First-principles data

When a loss peak (mostly the O-H stretch of OH bonded to Si) in the infrared difference spectrum (after less before, reacting groups only, field normal to the surface, 20 cm-1 line width) of the step O-SiMe3* + InMe3 → O-InMe2* + SiMe4 (earlier: SiMe3(NMe2) binds at O-H and loses NMe2 as HNMe2) on hydroxylated α-cristobalite SiO2(101) (single silanols, 4.9 OH/nm²) (cell area 1.6 nm²) is calculated with r2SCAN+rVV10 (remark: not checked against measurements; the product may have lower forms), the magnitude of the negative IR difference peak per cell, as the intensity of one line of equal height is 31 km/mol.